DFT results

K2Mg3Pb2 [Ibam] / r2SCANh / crystallographic density D$_x$: 4.45 g/cm3 / energy above the lowest-energy combination of other phases: 49 meV atom⁻¹
Ti$_5$Si$_2$O [Pbam, no. 55] / DFT-r2SCAN / crystallographic density D$_x$: 4.61 g/cm3 / energy above the lowest-energy combination of other phases: 111 meV atom⁻¹ / E$_{coh}$: 5.61 eV per atom / density of states at the Fermi energy: 0.58 per eV per atom
Ce$_2$SrSe$_4$ [I-42d, no. 122] / DFT-r2SCAN / crystallographic density D$_x$: 6.01 g/cm3 / energy above the lowest-energy combination of other phases: -15 meV atom⁻¹ / E$_{coh}$: 5.12 eV per atom
LaMnFeCrN4 [P1] / DFT-r2SCAN / crystallographic density D$_x$: 5.87 g/cm3 / energy above the lowest-energy combination of other phases: 80 meV atom⁻¹ / E$_{coh}$: 5.10 eV per atom / density of states at the Fermi energy: 0.11 per eV per atom
TaBa$_2$O$_5$ [P-1, no. 2] / DFT-r2SCAN / crystallographic density D$_x$: 7.13 g/cm3 / energy above the lowest-energy combination of other phases: 39 meV atom⁻¹ / E$_{coh}$: 6.30 eV per atom
MoNb$_2$O$_6$ [Pbcn, no. 60] / DFT-r2SCAN / crystallographic density D$_x$: 6.13 g/cm3 / energy above the lowest-energy combination of other phases: 39 meV atom⁻¹ / E$_{coh}$: 6.51 eV per atom / density of states at the Fermi energy: 0.22 per eV per atom
Sr2OTe [Cmcm] / DFT-r2SCAN / crystallographic density D$_x$: 4.64 g/cm3 / E$_{coh}$: 4.59 eV per atom
IrScS$_3$ [C2/m, no. 12] / r2SCAN+rVV10 / crystallographic density D$_x$: 5.84 g/cm3 / energy above the lowest-energy combination of other phases: 58 meV atom⁻¹ / E$_{coh}$: 5.52 eV per atom
MoTi$_3$N$_5$ [C2/m, no. 12] / DFT-r2SCAN / crystallographic density D$_x$: 5.61 g/cm3 / E$_{coh}$: 6.32 eV per atom / density of states at the Fermi energy: 0.21 per eV per atom
NbOF [P-1, no. 2], nonmagnetic calculation / DFT-r2SCAN / crystallographic density D$_x$: 5.46 g/cm3 / E$_{coh}$: 6.16 eV per atom / density of states at the Fermi energy: 0.354 per eV per atom
YScO$_4$ [P-1, no. 2] / DFT-r2SCAN / crystallographic density D$_x$: 4.70 g/cm3 / energy above the lowest-energy combination of other phases: 58 meV atom⁻¹ / E$_{coh}$: 6.42 eV per atom
SnSe$_2$O$_6$ [P-3, no. 147] / r2SCAN+U+rVV10 / crystallographic density D$_x$: 4.77 g/cm3 [observed: SnSe2O6 (α, cubic, Pa-3): density = 4.534 g/cm³ (single crystal, calculated from X-ray cell)]